Simulation summary

At the GGA-PBE level, the thallium telluride Tl₂Te₅ [I4/m] (remark: doubtful: the gap is so narrow that the bands may be inverted) shows a direction-averaged hole mass mh (harmonic mean) of 0.243 m_0. At the GGA-PBEsol level, the mercury zinc sulfide HgZnS₂ [P6₃mc] (+2.25% shear deformation between [11̄00] and [0001]) shows a direction-averaged hole mass mh (harmonic mean) of 0.165 m_0, an energy relative to the unstrained structure of 0.729 meV atom⁻¹ and a shear stress of 0.468 GPa. According to LDA+U, the magnesium zinc selenide Mg₃ZnSe₄ [Cmmm] (remark: doubtful) has a direction-averaged hole mass mh (harmonic mean) of 0.555 m_0. At the LDA level, Cd₄S₃Te [P4̄3m] (uniaxial [111] strain of +2.4%) shows a direction-averaged hole mass mh (harmonic mean) of 0.165 m_0, an energy relative to the unstrained structure of 3.083 meV atom⁻¹ and a σ_uniaxial (tensile > 0) of 1.588 GPa. According to mBJ, Al₂AsP [P3m1] (+1.2% shear deformation between [11̄00] and [0001]) has a direction-averaged hole mass mh (harmonic mean) of 0.399 m_0. According to GGA-PBE, BST 50/50 [Fm3̄m] (+3.38% shear deformation between [001] and [110]) has a direction-averaged hole mass mh (harmonic mean) of 1.184 m_0, an energy relative to the unstrained structure of 5.237 meV atom⁻¹ and a shear stress of 3.912 GPa. According to GGA-PBE, the barium titanium tin oxide Ba₂TiSnO₆ [P4/mmm] (remark: doubtful) has a direction-averaged hole mass mh (harmonic mean) of 1.305 m_0. At the GGA-PBE level, an isolated sheet of Bi₄S₃Te₃ (uniaxial strain of +1% in the sheet plane, transverse to the shortest primitive vector) (remark: doubtful) shows a direction-averaged hole mass mh (harmonic mean) of 0.740 m_0.